Computed values

We ran r²SCAN on BaHfSnTe5 (space group No. 7) and found that its net magnetic moment μ is 0.0 μB per atom. When Ni2Fe10O15(SeO3)2 (space group No. 155) is calculated with r²SCAN+U+rVV10, the net magnetic moment μ is 0.0 μB per atom. When FeRhO3 (space group R3m) is calculated with r²SCAN+U, the net magnetic moment μ is 0.0 μB per atom. When Ir2O3 (space group No. 206) is calculated with r²SCAN, the net magnetic moment μ is 0.0 μB per atom.